According to PBEsol, FeNbAs (space group F-43m) has an elastic constant C44 of 98.76 GPa, a Poisson's ratio from the Hill-averaged bulk and shear moduli of 0.288, an isotropic aggregate VP of 6.459 km s⁻¹, an aggregate shear-wave velocity VS of 3.527 km s⁻¹ and a ΘD (elastic) of 475.9 K.

At the PET-OMat-S (machine-learned potential) level, AlGa2Sc2N5 (space group R3m) shows an elastic constant C44 of 42.66 GPa, a Poisson's ratio from the Hill-averaged bulk and shear moduli of 0.309, an isotropic aggregate VP of 7.482 km s⁻¹, an aggregate shear-wave velocity VS of 3.934 km s⁻¹ and a ΘD (elastic) of 561.1 K.

According to vdW-DF3-opt2, BaRbCO3F (space group P-6m2) (remark: doubtful: the cell is unstable against strain in DFT) has an elastic constant C44 of 10.56 GPa, a Poisson's ratio from the Hill-averaged bulk and shear moduli of 0.348, an isotropic aggregate VP of 3.998 km s⁻¹, an aggregate shear-wave velocity VS of 1.931 km s⁻¹ and a ΘD (elastic) of 242.4 K.

According to PBEsol, Mo2VTiO6 (space group R3) (remark: doubtful: it relaxed to a cell whose proportions differ from the given one's by over 8%) has an elastic constant C44 of 11.60 GPa and a largest atomic spin magnetic moment of 0.887 μB.

According to PET-OMat-S (machine-learned potential), GaMn2B6 (space group R-3m) has an elastic constant C44 of 44.66 GPa, a Poisson's ratio from the Hill-averaged bulk and shear moduli of 0.307, an isotropic aggregate VP of 7.613 km s⁻¹, an aggregate shear-wave velocity VS of 4.020 km s⁻¹ and a ΘD (elastic) of 658.0 K.

At the PBEsol level, BiPtMgLi (space group F-43m) shows an elastic constant C44 of 38.57 GPa, a Poisson's ratio from the Hill-averaged bulk and shear moduli of 0.370, an isotropic aggregate VP of 3.379 km s⁻¹, an aggregate shear-wave velocity VS of 1.535 km s⁻¹ and a ΘD (elastic) of 196.0 K.

At the PBEsol level, Ca2AgSi (space group Fm-3m) shows an elastic constant C44 of 40.68 GPa, a Poisson's ratio from the Hill-averaged bulk and shear moduli of 0.309, an isotropic aggregate VP of 4.511 km s⁻¹, an aggregate shear-wave velocity VS of 2.373 km s⁻¹ and a ΘD (elastic) of 278.1 K.

According to PET-OMAD-S (machine-learned potential), AgRhSr2 (space group P4/mmm) has an elastic constant C44 of 24.75 GPa, a Poisson's ratio from the Hill-averaged bulk and shear moduli of 0.302, an isotropic aggregate VP of 3.294 km s⁻¹, an aggregate shear-wave velocity VS of 1.755 km s⁻¹ and a ΘD (elastic) of 199.6 K.